Within HSE06-D3(BJ)//r2SCAN+rVV10 with a ωB97M-V cluster correction, the reaction Zn-O-H* + ZrCl4 → Zn-O-ZrCl3* + HCl (next cycle's ligand exchange; following O-H* + ZnMe2 → O-ZnMe* + CH4 and then O-ZnMe* + H2O → O-Zn(OH)* + CH4; the grafted Zn is bonded to one O and one OH of the surface) on α-cristobalite SiO2(101) with a single-silanol density of 4.9 nm⁻² (1.63 nm² supercell) (remark: not checked against measurements) is found to have an energy of adsorption of the unreacted species (exothermic taken as negative) of -2.14 eV, an overall reaction energy ΔE (isolated reactants → isolated products) of -0.64 eV, a reaction energy from isolated reactants to adsorbed products (before desorption) of -1.06 eV and a ΔE for desorption of the volatile product of 0.42 eV.

The reaction Si-H* + Al(acac)3 → Si-Al(acac)2* + Hacac (ligand exchange on a hydrogen-ended surface) on hydrogen-passivated Si(100)-2×1 surface with one H bonded to each dimer Si atom (1.18 nm² supercell) was studied in r2SCAN+rVV10 (remark: not checked against measurements), where its energy of adsorption of the unreacted species (exothermic taken as negative) equals -0.68 eV, its overall reaction energy ΔE (isolated reactants → isolated products) equals 1.36 eV and its reaction energy from isolated reactants to adsorbed products (before desorption) equals 1.55 eV.

Within rev-vdW-DF2//r2SCAN+rVV10, the reaction GaCH3(g) + H* → GaH(CH3)* (insertion in a surface bond) at a surface Ge atom on Ge(001)-(2×1)-H surface (2.56 nm² surface cell) (remark: not checked against measurements) is found to have a precursor-state adsorption energy before reaction (negative = bound) of -0.53 eV and a product energy referenced to the separated reactants of -1.21 eV.

The etch step (*N)2(*NH)SiH + HCl(g) → (*N)2(*NH)SiCl + H2(g) (HCl replacing H) on β-Si3N4(0001) with NH2 and NH coverages of 6.0 and 6.0 nm⁻² (1.50 nm² surface cell) was studied in HSE06-D3(BJ)//r2SCAN+rVV10 with a ωB97M-V cluster correction (remark: not checked against measurements; a proton is already shared or passed in the adsorbed state), where its adsorption energy of the pre-reaction complex (negative if exothermic) equals -1.04 eV.

The ligand transfer F* + AlCl(CH3)2 → CH3* + AlFCl(CH3), which hands CH3 to a top Al atom (originally bonded to 2 O and 2 F; already with 1 CH3 in place of as many F) on surface-fluorinated α-Al2O3(0001), 10.2 F nm⁻² (1.37 nm² surface cell) was studied in HSE06-D3(BJ)//r2SCAN+rVV10 (remark: not checked against measurements; the starting surface has a lower form), where its adsorption energy of the unreacted molecule (negative = exothermic) equals -1.71 eV and its reaction energy from the separated reactants to the adsorbed products, before desorption equals -0.34 eV.